Computed values

| crystal | space group | system | functional | remark | result |
|---|---|---|---|---|---|
| the Σ13 (320)[001] symmetric tilt grain boundary in fcc Ag | - | - | r2SCAN | this method missed its lab check | excess energy of the grain boundary per unit area 0.490 J/m²; excess volume normalized by grain boundary area 0.26 Å |
| AlRh | Pm-3m | B trapped at a vacancy of Al, B adjacent to 4 Rh and 1 Al, including the cost of creating the vacancy, alpha-rhombohedral boron as B source, elemental reservoir for the removed Al | RPBE on rescaled r2SCAN geometries | not checked against measurements | dissolution energy neglecting zero-point vibrations 2.96 eV |
| aqueous cleavage of the Si-N bond of Si(NHSiH3)3-NH2 (a cluster model of silicon nitride) by NH2OH (by its O) | - | 3 additional explicit water molecules, 1 M etchant, associative mechanism | LC-ωPBE-D3(BJ)/SMD//B3LYP-D4 | this method missed its lab check | G(reactant complex) − G(separated reactants) at 25 °C 20.4 kJ/mol; ΔG‡(TS1) vs. separated reactants (Si–O formation, 25 °C) 69.1 kJ/mol; Gibbs free energy of the intermediate (adduct) relative to the separated reactants at 25 °C 13.6 kJ/mol; ΔG(isolated reactants → transition state 2) for cleavage of the Si–N bond at 25 °C 20.4 kJ/mol; Gibbs free energy of the product complex relative to the separated reactants at 25 °C -16.0 kJ/mol |
| ZrI4-adsorbed hydroxylated α-Al2O3 (0001) surface, 15.3 bridging OH groups/nm² | - | non-dissociative adsorption, θ = 0.73 nm⁻² | RPBE-D3//r2SCAN+rVV10 | not checked against measurements | E_slab+ads − E_slab − E_ads,free -2.53 eV |
| Ru(hcp)/Mo(bcc) interface in the (0001)/(110) orientation | - | bottom-up sequence, lattice matching 15:14 (surface cells), largest strain 1.4%, in-plane rotation of close-packed rows 11° per successive crystal | r2SCAN | an idealized interface | interlayer spacing at the Ru (bottom)/Mo (top) interface 2.27 Å; shortest Ru–Mo bond length at the Ru(bottom)/Mo(top) interface 2.44 Å |
| initially bare Si(100), with buckled dimers (p(2×2)), after adsorbing 3.4 Cl per nm² | - | removal of one surface atom as SiCl2(g), 1.18 nm² cell | HSE06//r2SCAN+rVV10 | not checked against measurements; an upper bound | E_removal (easiest site found, any ligands from the surface) 5.10 eV |
| a 5-atom Pd cluster on bare TiN(111), ending in Ti | - | lowest form found, unreacted with the surface | PBEsol | the same calculation in r2SCAN+rVV10 missed its lab check; includes a change of the slab's own moment; a larger cell may hold a lower, longer shape; the program warned about an electronic state; the slab's magnetism may be an artefact | per-atom dissociation energy of the supported cluster into isolated adatoms 0.22 eV; energy cost of splitting off one atom as an isolated adatom 0.37 eV |
| SF6 adsorbed on bare Mo(110) | - | coverage 0.89 per nm², reacted: split into S (on Mo) and 6 × F (on Mo), 6 S-F bonds opened | vdW-DF2 | the same calculation in r2SCAN+rVV10 missed its lab check; other products may be lower | reaction energy for chemisorption from the gas, with reaction at the surface (negative = exothermic) -16.58 eV |
| monoclinic (P21/c) ZrO2 where Y and Sc occupy 3.12% and 3.12% of the cation sites and compensating vacancies occupy 1.56% of the O sites | - | fully relaxed Zr30YScO63 supercell, one special quasi-random structure | r2SCAN | not checked against measurements | average high-frequency dielectric constant ε∞ 4.78 |
| stack of MoS2, WS2 and WS2 (bottom to top) in AbA BcB CaC stacking | - | atomic planes listed from the bottom, A/B/C for anions, layers strained to share one in-plane unit cell | optB86b-vdW | not checked against measurements | absolute VBM position (referenced to the vacuum above) -5.467 eV; E_CBM − E_vac (top side) -4.457 eV |
| quartz (SiO2) | P3221 | B–Sn defect pair (B_Si–Sn_Si), charge 0, spin 1/2, about C1 symmetry, nucleus: O with 1 B at 1.50 Å and 1 Sn at 1.97 Å, with the most spin | PBEsol on HSE06 geometries | the sign means little, as η is near 1 | quadrupolar coupling constant χ of oxygen-17 6.29 MHz |
| monoclinic HfO2 | P21/c | Rh on Hf's site | HSE06 | - | nearest-neighbour Rh–O distance, charge state +3 1.86 Å; off-centre displacement of the Rh atom at charge +3 0.42 Å; nearest-neighbour Rh–O distance, charge state +1 1.89 Å; off-centre displacement of the Rh atom at charge +1 0.19 Å; nearest-neighbour Rh–O distance, charge state 0 1.93 Å; off-centre displacement of the Rh atom at charge 0 0.21 Å |
| the reaction H2O* → OH* + H* on Si-terminated CoSi2(111) | - | - | r2SCAN+rVV10//rev-vdW-DF2 | the same calculation in rev-vdW-DF2 missed its lab check | Ea from the adsorbed reactant 0.38 eV; apparent activation barrier, referenced to the gas-phase reactant -0.08 eV |
| rutile GeO2 | P42/mnm | As on Ge's site, in its lowest form at each charge | DD-r2SCAN | not checked against measurements | lowest of the three principal elastic dipole components, charge +1, Fermi level pinned to the VBM (positive = lattice dilation) -4.7 eV; middle eigenvalue of the elastic dipole tensor, charge state +1, EF at the valence band maximum (positive for lattice expansion) -2.7 eV; highest elastic dipole principal value for the defect with charge +1, Fermi level at the top of the valence band (expansion positive) 2.1 eV |
| SiO2 on (001)-oriented Si | - | Si dangling bond (backed by three Si, a model of the Pb1 centre) with P in place of the Si near the interface, 0.7 Å from interface 2 on the Si side | HISS | one site in one model; shallow levels aren't counted | single stable charge state over the full range of EF in the Si gap 0.00 e |
| InGaZnO4 in the amorphous phase | - | O atom (bonded to 3 In and 1 Zn; 3.43 Å from the defect) at an O vacancy (charge 0; the missing O was bonded to 1 In and 3 Zn; nearest metals In at 1.5 Å, Zn at 2.0 Å, Zn at 2.1 Å, Zn at 2.2 Å and Ga at 3.9 Å) | r2SCAN | such values missed their lab check; a learned potential made the glass; the sign means little, as η is near 1 | ¹⁷O quadrupolar coupling constant C_Q 2.38 MHz; EFG asymmetry parameter η 0.91 |